DFT results

Crystal, System, Theory, Remark, "E_B(Ga 2p) − ⟨E_B(Ga 2p, defect-free film)⟩ [eV]"
amorphous In-Ga-Zn oxide (In:Ga:Zn = 3:2:1), "Ga atom (neighbours O at 1.86, 1.88, 1.94 and 2.10 Å; H at 1.63 Å; nearest metal Zn at 3.12 Å; 1.63 Å from the defect) at an O vacancy holding one H (charge +1; as H on metal; the missing O was bonded to 1 In, 2 Ga and 1 Zn; nearest metals Ga at 1.8 Å, In at 2.0 Å, Ga at 2.6 Å, Zn at 3.1 Å and Ga at 3.2 Å)", LAK ΔSCF on r²SCAN geometries, "not checked against measurements; a learned potential made the glass; without the cell's charged background, about 0.2 eV higher per unit of positive charge", 0.04